Simulation summary

## Ge(111) with a full monolayer of H, one bound to each top Ge atom, Si atom (in C3H9Si; bonded to 3 C, and to Ge of the surface) of the adsorbed product of the step Ge-H* + SiMe3(NMe2) → Ge-SiMe3* + HNMe2, surface coverage 0.80 nm⁻²
r²SCAN+rVV10 results
remark: the product may have lower forms
r(Si-C): 1.87 Å
Si–Ge(surf) bond length: 2.42 Å
vertical distance above the highest heavy atom of the adsorbate-free surface: 2.6 Å

## layered hexagonal (held flat) AlN with Si on 2.08% of the cation sites and C on 2.08% of the anion sites, stress-free, one quasi-random Al47SiCN47 cell
DFT (LDA) results
remark: the same calculation in HSE06 missed its lab check
calculated energy band gap (counting any defect levels): 3.4 eV

## Si, Au–N complex (Au(Si)–N(Si)), M_tot = 2 μ_B at q = 0, M_tot = 1 μ_B at q = -1
HISS + one-dimensional multiphonon theory with HSE06 coupling results
remark: the spin is unsure; from an extrapolated curve; other routes probably dominate; such values missed their lab check badly, and real capture can be far faster
direct NMP hole capture cross section, 300 K, charge state -1: 2e-23 cm²

## free-standing defect-free graphene with one Cr adatom, at 4% biaxial tensile strain, at the minimum-energy position
r²SCAN+rVV10 results
absolute out-of-plane displacement from the sheet mid-plane: 2.01 Å
Bader charge of Cr: 0.51 e
nearest-neighbor Cr–C distance: 2.50 Å

## an O vacancy near the interface of SiO2 on Si(111), 3.3 Å into the amorphous SiO2 from interface 1, at a site bonded to 2 Si, Fermi level at the VBM of Si, against O2 molecules
DFT-HSE06 results
remark: one site in one model; not checked against measurements
E^f (q = 0): 4.90 eV

## GaInO4Zn [R3m, #160], substitutional P on the O site, modeled as an ordered structure, defect of charge -1 at the oxygen site surrounded by 3 Ga and 1 Zn atoms
r²SCAN + T-matrix results
remark: not checked against measurements; the defect's scattering is probably a little low; a charged defect's resonance can depend on the cell's size; the real, disordered material conducts heat much less well
lowest frequency of resonant phonon scattering, identified from phase shifts, sharp or broad: 2.0 THz

## bare CoSi2(111), ending in a Si-Co-Si trilayer, ordered monolayer of the thiol C18H38S (R-SH → RS* + ½ H2, R = octadecyl), surface density 5.47 molecules per nm², 2 in each cell
BEEF-vdW on rev-vdW-DF2 geometries results
remark: this kind of calculation missed its lab check; such changes were mostly too negative
Φ_coated − Φ_uncoated: -2.00 eV

## amorphous Al2SiO5, reaction Al-O + HBr → Al-Br + H-O of one molecule with one Al-O bond, at one 1.75 Å bond picked as typical, with the attacked Al bonded to 4 O, and the leaving O to 3 Al at angles of 93° and 146° to the bond
PBE0-D3(BJ) on r²SCAN+rVV10 geometries results
remark: a learned potential made the glass; the molecule splits at another bond first
calculated supercell band gap at Γ in the product state: 6.53 eV

## surface reaction AlI3* → AlI2* + I* on the (110) face of NiAl with mixed Al–Ni termination and 2.4 preadsorbed OCH(CH3)CH2N(CH3)2 per nm², 1.64 nm² cell, dmap: 1-dimethylamino-2-propoxide
harmonic transition-state theory on rev-vdW-DF2 results
remark: this method missed its lab check on clean surfaces' barriers; it may split as it lands; the layer has a lower arrangement that the search missed; the saddle has no imaginary mode on a rigid slab; may be too fast, as any rise to the separated fragments isn't counted
log10(kf/s⁻¹) at 200 °C: 8.3
log10(kf/s⁻¹) at 300 °C: 9.0
log10(kf/s⁻¹) at 400 °C: 9.5

## AlN (10-10) facet with one Al–NH2 bond per top Al and one N–H bond per top N, reaction N-H* + AlH3(NEtMe2) → N-AlH2(NEtMe2)* + H2 (first ligand exchange), lateral cell size 0.93 nm²
r²SCAN+rVV10 results
remark: not checked against measurements
adsorption energy E_ads of the reactant (negative = exothermic): -1.01 eV
reaction energy after byproduct desorption, relative to the separated reactants: -1.01 eV
net energy change for adsorption plus surface reaction, starting from separated reactants and excluding product desorption: -1.07 eV
desorption energy E_des of the gaseous product: 0.06 eV

## reaction Ni(CH2CHCH2)(Cp)* → Ni(cyclo[CCHCHCHCH])(CH2CHCH2)* + H* on Ni-terminated δ-Ni2Si(100) (axes b < a < c)
harmonic transition-state theory on r²SCAN+rVV10//rev-vdW-DF2 results
remark: the same calculation in rev-vdW-DF2 missed its lab check on barriers; an adsorbate's ring lies on the surface, and has nearly left its metal; close to its periodic image, so may depend on the cell's size; the barrier may be too low, as DFT didn't follow the whole path
log10(kf/s⁻¹) at 200 °C: -0.2
log10(kf/s⁻¹) at 300 °C: 2.2
log10(kf/s⁻¹) at 400 °C: 3.9
300 °C reverse rate constant per site at unit coverages, log10(k/s⁻¹): 1.8

## subsurface interstitial O under the Ru(10-10) surface, the most weakly bound atom of an adsorbed layer of 14.4 O atoms/nm² (10 per cell), with the others left on the surface, most stable site 2.15 to 4.3 Å deep
RPBE on rescaled rev-vdW-DF2 geometries results
remark: the same calculation in rev-vdW-DF2 missed its lab check on pure metals; reference state: metastable, as a structure with a displaced host atom lies lower
relative energy (on-surface oxygen taken as zero): 0.90 eV

## clean anatase TiO2(101), N atom (in C8H24N4Ta; bonded to 2 C and Ta) of the adsorbed product of the step Ta(NMe2)5 → Ta(NMe2)4* + NMe2*, surface coverage 0.86 nm⁻²
r²SCAN ΔSCF on r²SCAN+rVV10 geometries results
remark: its lab check passed, but had no case like this; the product may have lower forms
EB(N 1s) (adsorbate-free surface E_vac = 0, calibrated to one experimental line): 403.93 eV

## N substituting for O near the a-HfO2/a-InGaZn4O7 interface, 0.7 Å into the amorphous HfO2 from interface 2, at a site bonded to 3 Hf, Fermi level at the VBM of amorphous InGaZn4O7, against N2 molecules and O2 molecules
DFT-HSE06 results
remark: one site in one model; not checked against measurements
E^f (q = 0): 5.34 eV
E^f (q = -1): 7.44 eV

## zinc-blende GeSi [F-43m], interstitial Au, ordered model, charge +1
DFT-HSE06 results
remark: rough, as an atom is too loosely held to be harmonic
on-site force constant of Au along the softest direction: 1.3 eV/Å²
Au self-force constant in the principal direction of intermediate stiffness: 10.6 eV/Å²
Au self-force constant along the stiffest principal axis: 10.6 eV/Å²

## β-Si3N4 (10-10) facet functionalized with NH2 at 4.5/nm² and NH at 4.5/nm², O atom (in O2; bonded to O, and to Si of the surface; accepting an H bond from N) of reacted O3 (split into H2NO (with NH2 from the slab, with no bond to the surface) and O2 (on Si)), surface coverage 0.76 nm⁻²
HSE06 ΔSCF on r²SCAN+rVV10 geometries results
remark: not checked against measurements; other products may be lower; less sure, as electrons probably drifted into a level that the hole pulls down
O 1s core-level shift with respect to O bound to another O in gaseous O3: -4.93 eV

## GaP(110), otherwise clean, reaction Ga(CH3)2* → GaCH3* + CH3* (decomposition of an adsorbed fragment; the group's CH3 moves to a surface Ga atom that is bonded to its site, and its Ga atom bonds to a surface Ga atom that is bonded to its site) at two bonded surface atoms (Ga-CH3 and P-Ga(CH3)2), lateral cell size 1.25 nm²
r²SCAN+rVV10 results
remark: its k-points omit Γ, so the gap may be too wide
E_HOMO − E_vac of the slab before the reaction step: -5.27 eV
vacuum-aligned lowest empty level of the slab before the surface reaction: -3.36 eV

## Al–P bond cleavage in AlCl2(H2O)-PH2 (a cluster model of AlP) by H3PO4 in aqueous solution, plus 3 explicit H2O, etchant conc. 1 M, route beginning with attachment of the incoming group to the metal
r²SCAN-D4/SMD//B3LYP-D4 results
remark: this method missed its lab check; includes the metal's uptake of water; the metal may hold too few waters
free energy of the pre-reaction complex with respect to the isolated reactants at 25 °C: -8.8 kJ/mol
ΔG‡ of the first step (H transfer) measured from the separated reactants at 25 °C: -6.8 kJ/mol
relative Gibbs free energy of INT1 vs. separated reactants (bond intact, no new non-water group on the metal, 25 °C): -81.4 kJ/mol
ΔG of the second intermediate vs. separated reactants (bond intact, new ligand other than H2O on the metal, 25 °C): -56.4 kJ/mol
G_rel of the 3rd TS (H transfer, T = 25 °C, zero at separated reactants): -58.6 kJ/mol
Gibbs energy ΔG at 25 °C of the third intermediate referenced to the separated reactants (uncleaved bond, new ligand other than water at the metal centre): -99.7 kJ/mol

## gaseous P(iPr)3, name: triisopropylphosphine
ωB97M-V//ωB97X-D3(BJ) results
P 3p contribution to the orbital from which the electron is removed in vertical ionisation: 67 %
C 2p contribution to the orbital from which the electron is removed in vertical ionisation: 14 %
P 3s contribution to the orbital from which the electron is removed in vertical ionisation: 11 %
H 1s contribution to the orbital from which the electron is removed in vertical ionisation: 5 %
r.m.s. radius of the orbital that loses an electron on vertical ionisation: 1.7 Å

## an extra Co atom in amorphous Ge2As3Se5, mean over cells' lowest sites
DFT-r2SCAN results
remark: not checked against measurements; a learned potential made the glass; the guest binds to a flaw of the glass in some cells
ε(2+/+) − Ev: 0.00 eV
ε(+/0) − Ev: 0.66 eV
ε(0/-) − Ev: 0.79 eV

## hydroxylated (101) face of α-cristobalite SiO2 with 4.9 OH nm⁻² present as single silanols, band of the Hf-N stretch of NH2 bonded to Hf (mixed with the motion of the slab's own bonds; one mode per cell) at the reacting site after the step O-HfCl3* + NH3 → O-HfCl2(NH2)* + HCl (earlier: HfCl4 binds at O-H and loses Cl as HCl), A_cell = 1.6 nm²
r²SCAN+rVV10 results
remark: such values missed their lab check in r2SCAN+rVV10; the product may have lower forms; less sure, as it couples to atoms that were held
vibrational frequency in the harmonic approximation: 591 cm-1

## hydroxylated rutile SnO2(110), with 4.7 terminal OH and 4.7 bridging OH per nm², ordered monolayer of the silanetriol C6H8O3Si (O-H* + R-Si(OH)3 → O-Si(OH)2R* + H2O, R = phenyl), surface density 3.11 molecules per nm², 2 in each cell
rev-vdW-DF2 results
remark: this kind of calculation missed its lab check; sensitive to the slab's thickness; the silanes aren't cross-linked; includes a rearrangement of the surface
SAM thickness (uncoated surface's top atom to molecules' top atom, H atoms excluded): 4.6 Å

## amorphous In-Zn oxide (In:Zn = 1:1), O atom (neighbours Zn at 2.10 Å (which has 4 O), In at 2.19 Å (5 O), Zn at 2.21 Å (5 O), In at 2.30 Å (6 O); 2.35 Å from the defect) at an O vacancy (charge +2; the missing O was bonded to 2 In and 2 Zn; nearest metals Zn at 2.1 Å, In at 2.3 Å, Zn at 2.5 Å, In at 3.0 Å and In at 3.6 Å), 1 eV broadening, energy scale calibrated to ZnO's measured peak
LAK with a full core hole on r²SCAN geometries results
remark: not checked against measurements; a learned potential made the glass; includes a lasting rearrangement of the glass
σ_peak (O K-edge absorption, 1st of 2 peaks): 1.18 Mb
O K-edge XAS peak cross-section (peak 2 of 2): 0.63 Mb

## NW2 [I41/amd, #141], freestanding NW (wire axis ∥ [110], D = 0.55 nm), 12 atoms per unit cell, composition W8N4
DFT-r2SCAN results
remark: partly reconstructed from the ideal cut; magnetic here, unlike the bulk, perhaps spuriously; functionals differ widely on its moments; its moments gain little, and may vanish with more k-points
Fermi-level density of states D(EF) after broadening (EF lying in the energy gap): 0.0971 states/(eV atom)

## ordered Hf0.5Zr0.5O2 [Pc, #7], La–Y complex (La(Hf)–Y(Hf)), polar orthorhombic phase, Hf and Zr in alternate (001) planes, charge -1, spin 1/2, about C1 symmetry, nucleus: O with 1 Zr at 2.07 Å, 1 O at 2.13 Å, 1 Y at 2.22 Å and 1 La at 2.29 Å, with the most spin
r²SCAN on HSE06 geometries results
remark: this charge is never the stable one
¹⁷O quadrupolar coupling constant CQ: -8.61 MHz
net spin within the atom's Voronoi cell: 0.504 electrons

## polar Pca2₁ phase of HfO2 with 12.5 cat.% Sc and compensating vacancies on 3.12% of O sites, epitaxially strained to the (111) plane of the polar phase at 0% biaxial strain, in its own lowest-energy orientation, single Hf28Sc4O62 SQS
r²SCAN+rVV10 results
mean net Bader charge of Sc: 2.12 e
mean net Bader charge of Hf: 2.72 e
mean net Bader charge of O: -1.37 e

## bare cobalt (0001) substrate, band of the Mo-Cl stretch of Cl bonded to Mo (one mode per cell) at the reacting site after the step MoO2Cl2 → MoO2Cl* + Cl*, A_cell = 0.8 nm²
rev-vdW-DF2 results
remark: the product may have lower forms
mean bond distance of the stretching bonds: 2.275 Å

## RhSi [Pnma, #62], added Al atom, on a Si site, having kicked out the Si atom
DFT-r2SCAN results
Bader charge on Al: 2.12 e
μ(Al): 0 μB
V_rel: 16.6 Å^3
shortest Al-Si interatomic distance: 2.38 Å
shortest Al-Rh interatomic distance: 2.39 Å

## CH3CH2OH(ads) → CH3CHOH(ads) + H(ads) on Mo(110) at an O precoverage of 10.7 nm⁻², lateral cell area: 1.12 nm²
harmonic transition-state theory on rev-vdW-DF2 results
remark: this method missed its lab check on clean surfaces' barriers; the layer rearranges into a lower form than its reference; the layer has a lower arrangement that the search missed
300 °C reverse rate constant per site at unit coverages, log10(k/s⁻¹): 3.7

## nitrided SiO2 on the polar faces of 4H-SiC, Si atom (bonded to 3 C at 1.97 to 2.01 Å; 3.0 Å from the defect's centre; 0.5 Å into the 4H-SiC from the interface at the Si face (0001) of 4H-SiC) at an O vacancy with added H (charge -1; 1.6 Å into the amorphous SiO2 from the interface at the Si face (0001) of 4H-SiC) in a stack
HSE06 ΔSCF results
remark: atoms' shifts narrowly missed their lab check; one small model of the interface; a lower structure may be missing; the frozen core made Si's shifts 12% too large in test molecules
Si 2p BE shift vs. the same atom without the defect: -2.63 eV

## amorphous multicomponent oxide with In, Ga and Zn cations in a mole ratio of 5:1:6, Zn atom (bonded to 3 O; to 4 O without the defect; 1.66 Å from the defect) at an O vacancy (charge 0; the missing O was bonded to 1 In, 1 Ga and 2 Zn; nearest metals Ga at 1.4 Å, Zn at 1.6 Å, Zn at 1.7 Å, In at 2.7 Å and Zn at 3.3 Å)
HSE06 on r²SCAN geometries results
remark: such values missed their lab check; a learned potential made the glass
⁶⁷Zn NMR quadrupolar coupling parameter C_Q: 14.8 MHz

## bilayer of α-In2Se3-type Al2Se3 (fourfold side down) on α-In2Se3-type Al2Se3 (fourfold side up) sliding from AcBbA BaAcB to AcBbA CbBaC stacking, stacking listed bottom to top, anions in uppercase
rev-vdW-DF2 results
remark: not checked against measurements; sensitive to the choice of valence shells
interlayer binding energy (in AcBbA CbBaC stacking): 16.49 meV/Å²
peak interlayer shear stress (out of AcBbA CbBaC stacking): 296 MPa